WC gives monoclinic Sc2In3GaN6 [C2/m, no. 12] (remark: doubtful: it includes the strain energy of another functional's geometry) an E_f of -0.76 eV per atom.